Al2GaN2P (P2_1, monoclinic) by DFT-PBEsol -> VRH shear modulus G 78.96 GPa, aggregate Young's modulus Y (VRH) 201.1 GPa, Voigt-Reuss-Hill Poisson ratio ν_VRH 0.273, empirical-model Hv 11.92 GPa, polycrystalline longitudinal sound velocity 8.160 km s⁻¹